{"formula": "gas-phase reaction [Mg(NEt2)2]2 → 2 Mg(NEt2)2", "xc": "PBE0-D3(BJ)", "remark": "not checked against measurements", "heat of dissociation at 298 K [kJ/mol]": 232.0, "ΔS of reaction at T = 298 K and p = 1 bar [J/(mol K)]": 234}